First-principles data

Compound; Case; Theory; Remark; ⁶⁷Zn C_Q [MHz]; Electric field gradient asymmetry parameter
amorphous InGaZnO4; "Zn atom (neighbours O at 1.97, 2.05, 2.05 and 2.09 Å; H at 1.72 Å; nearest metal In at 2.91 Å; 1.72 Å from the defect) at interstitial H (charge -1; as H on metal; nearest metals Zn at 1.7 Å, In at 1.8 Å, Zn at 2.8 Å, In at 2.8 Å and Ga at 2.9 Å)"; LAK on r2SCAN geometries; "such values missed their lab check; a learned potential made the glass; usually not the lowest form at this charge"; 21.2; 0.73